Ir3Rh (I4/mmm), (100) surface, 7.6 Å film by PBE -> average DOS within approximately ±0.2 eV of the Fermi level 1.573 states/eV per atom
ordered Hf0.5Zr0.5N (P-6m2), (11-20) facet, 4.7 Å film by revPBE -> average DOS within approximately ±0.2 eV of the Fermi level 0.643 states/eV per atom
TaC (F-43m), (110) surface, 5.0 Å film by PBEsol (remark: doubtful) -> average DOS within approximately ±0.2 eV of the Fermi level 0.270 states/eV per atom
hcp Ru (P63/mmc), (10-10) surface, 11.7 Å film by PW91 -> average DOS within approximately ±0.2 eV of the Fermi level 1.138 states/eV per atom
CoFe2Pt (Immm), (010) facet, 4.3 Å film by LDA -> average DOS within approximately ±0.2 eV of the Fermi level 1.138 states/eV per atom, spin polarisation near the Fermi level -60.61 %, largest local spin magnetic moment μ_spin 2.877 Bohr magnetons
Mo4Ta (Fmmm), (010) facet, 9.1 Å film by PW91 -> average DOS within approximately ±0.2 eV of the Fermi level 0.875 states/eV per atom
L12 AgPt3 (Pm-3m), (111) facet, 6.8 Å film by PBEsol -> average DOS within approximately ±0.2 eV of the Fermi level 1.135 states/eV per atom
ZrTaC2 (R-3m), (11-20) surface, 9.6 Å film by PBEsol -> average DOS within approximately ±0.2 eV of the Fermi level 0.382 states/eV per atom
MoNbSe4 (Cm), 2D sheet, 2 layers by r²SCAN+rVV10 -> average DOS within approximately ±0.2 eV of the Fermi level 0.591 states/eV per atom
hcp Pd (P63/mmc), (0001) surface, 11.4 Å film by PBE -> average DOS within approximately ±0.2 eV of the Fermi level 2.402 states/eV per atom
Ag2Mg (Immm), (001) facet, 13.3 Å film by r²SCAN -> average DOS within approximately ±0.2 eV of the Fermi level 0.277 states/eV per atom
HfTiSi2 (Pmc21), (010) surface, 5.1 Å film by revPBE -> average DOS within approximately ±0.2 eV of the Fermi level 1.043 states/eV per atom
TiTaAl4 (Amm2) by r²SCAN -> average DOS within approximately ±0.2 eV of the Fermi level 0.380 states/eV per atom
LaY (R3m), (11-20) facet, 7.4 Å film by rev-vdW-DF2 -> average DOS within approximately ±0.2 eV of the Fermi level 1.598 states/eV per atom
Te2Ti (Fd-3m), (001) facet, 10.8 Å film by PBEsol (remark: doubtful) -> average DOS within approximately ±0.2 eV of the Fermi level 0.359 states/eV per atom
Ge2HfSi2Ti (F222) by PBEsol -> average DOS within approximately ±0.2 eV of the Fermi level 0.341 states/eV per atom